{"compound": "KPrCdSe3", "space_group": "#63", "method": "HSE06", "magnetic moment [μB per atom]": 0.33}
{"compound": "AlWTiHf2N5", "space_group": "Imm2", "system": "+2% uniaxial strain along [010]", "method": "r2SCAN", "N(E) within ~0.2 eV of EF [states/eV per atom]": 0.360, "energy difference ΔE with respect to the unstrained lattice [meV per atom]": 6.263, "longitudinal stress in uniaxial tension (+) or compression (−) [GPa]": 9.666}
{"compound": "TaCoRh6", "space_group": "#123", "method": "PBEsol", "volume [Å^3/atom]": 13.7}
{"compound": "Mn2FeCoC4", "space_group": "#82", "method": "PBEsol", "N(E) within ~0.2 eV of EF [states/eV per atom]": 0.430, "spin polarisation in the vicinity of the Fermi level [%]": -90.36, "highest spin moment of any atom [μ_B]": 0.658}
{"compound": "Be2Mg3Se2Te3", "space_group": "#160", "system": "keeping the Be2Cd3Se2Te3 lattice", "method": "HSE06", "theoretical direct gap Eg,dir [eV]": 2.168}
{"compound": "CTe2", "space_group": "Pnma", "method": "HSE06+D3", "a [Å]": 9.347, "cell parameter along the b axis [Å]": 7.520, "lattice parameter c [Å]": 6.495, "ρ [g/cc]": 3.888, "average nearest-neighbour interatomic distance [Å]": 1.898}
{"compound": "Mg2C3", "space_group": "#58", "method": "PBEsol+D3(BJ)", "hole effective mass mh* harmonically averaged over directions [m_0]": 1.232}
{"compound": "C2H8ClN5O", "space_group": "#2", "system": "uniaxial [001] strain of -3%", "method": "r2SCAN+D3(BJ)", "a [Å]": 6.166, "cell parameter along the b axis [Å]": 6.209, "lattice parameter c [Å]": 8.482, "ρ [g/cc]": 1.604, "average nearest-neighbour interatomic distance [Å]": 1.139, "shortest center-to-vertex distance in the N coordination polyhedron [Å]": 1.017}
{"compound": "WCo7", "space_group": "Fm-3m", "method": "LDA", "second-order elastic constant C44 [GPa]": 197.8, "highest spin moment of any atom [μ_B]": 1.574, "magnetocrystalline anisotropy K per atom (K > 0 for an easy axis) [meV per atom]": 0.000, "Ku [MJ/m³]": 0.000, "orbital moment m_orb of the most strongly magnetic element [μ_B]": 0.045, "Hill-averaged Poisson ratio": 0.294}
{"compound": "ZrP2O6F2", "space_group": "#164", "method": "rev-vdW-DF2", "remark": "doubtful", "hole effective mass mh* harmonically averaged over directions [m_0]": 2.251}
{"compound": "LuCo3CuC", "space_group": "P6/mmm", "system": "+0.8% uniaxial strain along [0001]", "method": "TASK", "N(E) within ~0.4 eV of EF [states/eV per atom]": 0.901}
{"compound": "LaRuPbSi", "space_group": "P21/m", "method": "HSE06", "Debye temperature derived from elastic moduli [K]": 292.9}